Computed values

* BeHg3TeS3 [R3m]: r2SCAN+D4 formation enthalpy -0.4 eV atom⁻¹